When Zr$_4$TiAg [P4/mmm] is calculated with r²SCAN, the elastic constant (C11) is 140 GPa, the elastic constant (C12) is 72.0 GPa, the elastic constant (C13) is 87.1 GPa, the elastic constant (C33) is 112 GPa, the elastic constant (C44) is 55.7 GPa and the elastic constant (C66) is 27.8 GPa. When Sc2ZrZnN [P4/mmm] is calculated with r²SCAN, the elastic constant (C11) is 253 GPa, the elastic constant (C12) is 55.1 GPa, the elastic constant (C13) is 55.4 GPa, the elastic constant (C33) is 302 GPa, the elastic constant (C44) is 87.7 GPa and the elastic constant (C66) is 93.5 GPa. When C$_{13}$H$_{14}$Co [Pc] is calculated with r²SCAN+rVV10, the elastic constant (C46) is 2.9 GPa. We ran r²SCAN on TiCoBi [F-43m] and found that its elastic constant (C11) is 249 GPa, its elastic constant (C12) is 79.1 GPa and its elastic constant (C44) is 50.5 GPa.